First-principles data

- Si40O40N18C10H14 model of amorphous SiOCN with 11 at.% hydrogen, reaction Si-N + HF → Si-F + H-N of one molecule with one Si-N bond, one typical site, r(Si–N) = 1.72 Å, CN of attacked Si = 2 O + 2 N, CN of leaving N = 3 Si, θ(Si–N–Si) = 122°, 127° from the reacting bond: r2SCAN+rVV10 (remark: the glass is a bond-switching model) zero-point vibrational energy correction for the pre-reactive complex with respect to the separated molecule and glass 0.08 eV
- gas-phase ion-pair dissociation e⁻ + PbOF → PbF⁺ + O⁻ + e⁻: ωB97M-V//ωB97X-D3(BJ) (remark: not checked against measurements) 0 K thermochemical limit for the reaction 8.75 eV
- amorphous InGaZnO4 (a-InGaZnO4), Ga atom (with a share of the trapped electrons; neighbours O at 1.81, 1.83 and 1.96 Å; nearest metal Ga at 2.60 Å; 1.56 Å from the defect) at an O vacancy (charge 0; the missing O was bonded to 2 Ga and 1 Zn; nearest metals Ga at 1.6 Å, Ga at 1.6 Å, Zn at 2.0 Å, Zn at 3.8 Å and In at 3.8 Å): DFT-r2SCAN (remark: not checked against measurements; a learned potential made the glass; with the core hole its sign may differ) initial-state Ga 1s binding energy relative to the average for gallium in the defect-free film 0.38 eV, Ga 1s binding energy shift without final-state effects, relative to the same atom in the absence of the defect 0.46 eV
- formation of SiClI* and an adsorbed iodine atom from SiClI2* on silicon-terminated C49-type TiSi2(021) (Miller indices for a < c < b): harmonic transition-state theory on optB88-vdW//rev-vdW-DF2 (remark: the same calculation in rev-vdW-DF2 missed its lab check on barriers; the barrier may be far too high, as the path may not begin at the reactant's lowest pose) log10(k_rev/s⁻¹) at 300 °C, per site at unit coverages 3.9
- amorphous In-Zn oxide (In:Zn = 1:1), In atom (neighbours O at 2.05, 2.07, 2.09 and 2.10 Å; nearest metal Zn at 3.12 Å; 2.29 Å from the defect) at an O vacancy (charge +2; the missing O was bonded to 2 In and 2 Zn; nearest metals Zn at 2.1 Å, In at 2.3 Å, In at 2.5 Å, Zn at 3.0 Å and Zn at 3.1 Å): DFT-r2SCAN (remark: such values missed their lab check, which had only other elements; a learned potential made the glass) ¹¹⁵In nuclear quadrupole coupling constant (C_Q) 239 MHz, asymmetry η_Q of the quadrupole coupling tensor 0.61
- InN (#186), Zr_In at the (0001) I1 stacking fault, in the q = +1 charge state: DFT-r2SCAN Bader charge of Zr at the site nearest the fault plane 2.31 e, shortest interatomic distance from Zr at the site adjacent to the fault plane (closest site) 2.088 Å, net atomic charge of Zr from Bader analysis, far from the fault 2.31 e, d_NN(Zr) far from the fault 2.084 Å
- H* on Al-terminated RuAl(100), H coverage 1.4 atoms/nm², lowest-energy site: r2SCAN+rVV10 on rescaled rev-vdW-DF2 geometries (remark: the same calculation in rev-vdW-DF2 missed its lab check on pure metals) E_ad of H with μ_H = ½ E(H2) (gas-phase molecule, E_ad < 0 exothermic) -0.21 eV
- pristine W(110), reaction HfCl4 → HfCl3* + Cl* at a full inhibitor layer of iodoethane (bound by EtI → C2H4* + I* + ½ H2; 2.7 per nm²), less one molecule per cell,, 1.48 nm² supercell: rev-vdW-DF2//r2SCAN+rVV10 (remark: not checked against measurements; a lower path may exist; from a constrained structure, not a true saddle; the inhibitors move aside, over an unknown barrier; the reference layer relaxed to a lower form; the top may be a constrained point on the way into the layer) transition-state energy relative to the separated reactants -0.49 eV, ΔE_TS, inhibited minus uninhibited surface, each at its best site 2.13 eV
- bare NiAl(110), surface Al atom (bonded to 6 Ni and 4 Al, and to O of the adsorbate; 0.1 Å above the adsorbate-free surface's top heavy atom; one of 2 alike) beside intact adsorbed SO2, coverage 1.08 per nm²: r2SCAN ΔSCF on r2SCAN+rVV10 geometries (remark: its lab check passed, but had no case like this; its calibration, in a metal, may not carry over) Al 2p3/2 core-level binding energy relative to E_F (calibrated against one experimental peak) 72.81 eV
- gaseous SiCl2(thf)⁻, doublet, in loosely held pieces, anion of: dichloro(tetrahydrofuran)silicon: ωB97X-D3(BJ) Hirshfeld charge of the silicon atom -0.21 e, Hirshfeld net atomic charge on each chlorine -0.32 e, Hirshfeld ρ_s(Si) 0.78, integrated spin density on each Cl atom (Hirshfeld partitioning) 0.08
- ordered Hf0.5Zr0.5O2 (#7), hydrogen–carbon complex (H_i–C_O), polar orthorhombic phase, Hf and Zr in alternate (001) planes, charge -3, at a 4-fold site of O, C1 symmetry, local vibrational mode: the 3rd highest of 4: DFT-r2SCAN (remark: the structure may be metastable in r2SCAN) KE(defect H)/KE(mode) 0.90, fractional contribution to the kinetic energy of the mode from one oxygen atom located 2.23 Å from the defect hydrogen 0.03, fractional contribution to the kinetic energy of the mode from one oxygen atom located 2.29 Å from the defect hydrogen 0.02
- Co (#194), interstitial nitrogen diffusion, ferromagnetic, in the fastest direction, within the (001) plane, under 1 bar of N2, as if the solution stayed dilute and no compound formed: r2SCAN + harmonic transition-state theory on rescaled RPBE geometries and vibrations (remark: the same calculation in RPBE missed its lab check on diffusivities; this functional tends to overestimate metals' moments) base-10 logarithm of the permeability in atoms per meter per second at 100 °C -10.1, base-10 logarithm of the permeability in atoms per meter per second at 400 °C 2.5, base-10 logarithm of the permeability in atoms per meter per second at 800 °C 8.4
- the gas-phase dissociative ionization e⁻ + WF5(OEt) → WF5 + OEt⁺ (rearranged) + 2 e⁻: PBE0-D3(BJ)//ωB97X-D3(BJ) (remark: not checked against measurements) 0 K thermochemical limit for the reaction 10.19 eV
- O2 adsorbed on hydroxylated wurtzite ZnO(10-10), with 3.0 terminal OH, 3.0 bridging OH and 3.0 H2O per nm², coverage 0.75 per nm², intact: r2SCAN+rVV10 distortion energy of the surface on adsorption 0.00 eV, adsorbate distortion energy 0.00 eV, interaction energy of the strained adsorbate and surface in the distortion/interaction analysis -0.19 eV, dispersion component of the adsorption energy from the nonlocal correlation functional -0.11 eV, ΔZPE of adsorption 0.02 eV, harmonic wavenumber of the highest-frequency adsorbate mode 1618 cm^-1
- additional C atom in a-TaN, average over structural realizations, tunnelling omitted: RPBE + harmonic transition-state theory on rescaled r2SCAN geometries and vibrations (remark: not checked against measurements; a most stable site has a host atom moved to another place, and a lower one may have been missed; leaves out a cell with no converged saddle; for H in metallic glasses such barriers are mostly above the measured ones; a learned potential made the glass; may be off by several orders of magnitude) log10 diff. coeff. (m²/s) at 25 °C -66.3, log10 diff. coeff. (m²/s) at 100 °C -54.2, log10 diff. coeff. (m²/s) at 400 °C -32.9
- gaseous GeH2(CO), name: carbonyldihydridogermanium: ωB97M-V//ωB97X-D3(BJ) (remark: not checked against measurements) ionization energy without geometry relaxation 9.04 eV, adiabatic IP 8.50 eV, adiabatic electron affinity (EA_a) 0.56 eV, vertical detachment energy (VDE) of the anion 1.27 eV